Computed values

Au₃AgNa₄Te₂Se₂ (space group Fmm2) was studied in hybrid DFT (HSE06) (remark: doubtful: it includes the strain energy of another functional's geometry), where its mixing energy relative to Na₂Ag₂TeSe and Na₂Au₂TeSe in the P4mm structure equals -3.274 meV/atom.